First-principles data

r²SCAN gives monoclinic Cr<sub>4</sub>MnGa (C2/m, #12) a heat of formation of -0.03 eV/atom.

r²SCAN gives monoclinic Ti<sub>2</sub>Pd<sub>3</sub>Cu<sub>4</sub> (C2/m, #12) a 400–700 nm absorption cross section per volume of a sphere in water in the small-particle limit of 9.7 μm²/μm³ and a 700–1350 nm absorption cross section per volume of a sphere in water in the small-particle limit of 3.8 μm²/μm³.